amorphous Zn80Ga20 oxide / r2SCAN+rVV10 (remark: a learned potential made the glass) / density: 5.37 g/cm³
amorphous Ge23In6Se71 / r2SCAN+rVV10 (remark: a learned potential made the glass) / density: 4.34 g/cm³